Calculated properties

formula  system  functional  remark  core-level O 1s binding-energy shift (relative to its element's mean in the defect-free film) [eV]
amorphous InGaZnO4  O atom (of a hydroxyl; neighbours Zn at 1.93 Å (which has 4 O), In at 2.25 Å (5 O), In at 2.33 Å (4 O); H at 0.973 Å; 0.97 Å from the defect) at interstitial H (charge -1; as a hydroxyl; nearest metals Zn at 2.4 Å, Ga at 2.6 Å, In at 2.6 Å, In at 2.9 Å and Zn at 3.2 Å)  HSE06 ΔSCF on r2SCAN geometries  a learned potential made the glass; it may ionize in a larger cell; metals trap two of the electrons, and in HSE06 such forms are almost never as stable as charge +1; includes a lasting rearrangement of the glass; without the cell's charged background, about 0.2 eV higher per unit of positive charge  1.16